DFT results

When one H2 molecule in a-LaAlO3 (at one cell's bottleneck, in a ring of 1 Al, 3 La and 4 O atoms, centred 1.83 Å from the nearest atom of the undisturbed glass, closest contact H to O 1.89 Å, at the transition state) is calculated with r2SCAN+rVV10 (remark: a learned potential made the glass; for the intact gas, which may also react with the glass; a lower path may be missing), the Bader charge of the molecule is -0.04 e, the bond length in the molecule is 0.757 Å, the largest displacement of an atom of the glass is 0.50 Å and the strain energy of the glass is 0.69 eV.

When one NH3 molecule in a-GeO2 (at one cell's bottleneck, in a ring of 9 Ge and 9 O atoms, centred 2.01 Å from the nearest atom of the undisturbed glass, closest contact H to O 2.07 Å, at the transition state) is calculated with r2SCAN+rVV10 (remark: a learned potential made the glass; a lower path may be missing), the Bader charge of the molecule is 0.10 e, the longest bond length in the molecule is 1.020 Å, the largest displacement of an atom of the glass is 0.68 Å and the strain energy of the glass is 1.09 eV.

We ran r2SCAN+rVV10 on one CH4 molecule in a-GeSe2 (at one cell's lowest site, centred 3.61 Å from the nearest atom of the undisturbed glass, closest contact H to Se 3.09 Å, at rest) (remark: a learned potential made the glass) and found that its Bader charge of the molecule is -0.04 e, its longest bond length in the molecule is 1.093 Å, its largest displacement of an atom of the glass is 0.09 Å and its strain energy of the glass is 0.00 eV.

When one triplet O2 molecule in a-ZrSiO4 (at one cell's bottleneck, in a ring of 2 Zr, 3 Si and 5 O atoms, centred 1.89 Å from the nearest atom of the undisturbed glass, closest contact O to O 2.21 Å, at the transition state) is calculated with r2SCAN+rVV10 (remark: a learned potential made the glass; the search can miss sites where the gas takes an electron or reacts), the Bader charge of the molecule is -0.22 e, the share of the free molecule's spin that stays on it is 0.89, the bond length in the molecule is 1.257 Å, the largest displacement of an atom of the glass is 0.77 Å and the strain energy of the glass is 1.03 eV.

When one N2 molecule in a-Ga2O3 (at one cell's lowest site, centred 2.36 Å from the nearest atom of the undisturbed glass, closest contact N to O 2.37 Å, at rest) is calculated with r2SCAN+rVV10 (remark: a learned potential made the glass), the Bader charge of the molecule is -0.10 e, the bond length in the molecule is 1.113 Å, the largest displacement of an atom of the glass is 0.43 Å and the strain energy of the glass is 0.34 eV.